DFT results

Q: What does r2SCAN give for InAl2P2As in Cm?
A: The lattice parameter a is 13.29 angstrom, the cell parameter along the b axis is 4.017 angstrom and the lattice parameter c is 5.686 angstrom.

Q: What does r2SCAN give for Cd₂KCsSbAs in No. 1?
A: The V/N is 33.0 Å³ per atom.